Calculated properties

formula; space group; system; functional; remark; ⁹¹Zr quadrupole coupling constant C_Q [MHz]
monoclinic ZrO2; P21/c, #14; C-C pair (C_O–C_O), charge -1, spin 1/2, on the O site with 4 Zr at a mean 2.21 Å and the O site with 3 Zr at a mean 2.09 Å, about C1 symmetry, nucleus: Zr with 5 O at 2.04 to 2.51 Å and 2 C at 2.14 to 2.18 Å, 2.18 Å from the atom with the most spin; r2SCAN on HSE06 geometries; "not checked against measurements; this charge is never the stable one"; -59.7